First-principles data

With DFT-LDA, we obtain for NbSnS2Se2 (P-6m2) (at 2 GPa) a softest optical mode frequency at q = 0 (negative if unstable) of 45.56 1/cm.
Calculations on In7PAs6 (R3m) ([11-20] axis strained uniaxially by -1%) with SevenNet-0+D3(BJ) (machine-learned potential) yield a softest optical mode frequency at q = 0 (negative if unstable) of 21.67 1/cm.
With HSE06 hybrid DFT, we obtain for Zr2AuGa (Cmmm) a softest optical mode frequency at q = 0 (negative if unstable) of 64.26 1/cm.
Calculations on In2Al2PSb3 (R3m) (biaxially strained by -3% in the (0001) plane) with DFT (PBEsol) yield a softest optical mode frequency at q = 0 (negative if unstable) of 25.29 1/cm.
Calculations on SrRh2B2N (I4/mmm) with SevenNet-l3i5 (machine-learned potential) yield a softest optical mode frequency at q = 0 (negative if unstable) of 106.2 1/cm.
Calculations on NbRh (P4/mmm) (strained +3.6% in shear between [100] and [001]) with optB88-vdW yield a softest optical mode frequency at q = 0 (negative if unstable) of 141.1 1/cm.
With DFT (PBEsol), we obtain for Cd5ZnSeS3Te2 (Cm) a softest optical mode frequency at q = 0 (negative if unstable) of 31.09 1/cm.
With MACE-MPA-0 (machine-learned potential), we obtain for HfRuNiSi2 (I-4m2) a softest optical mode frequency at q = 0 (negative if unstable) of 97.13 1/cm.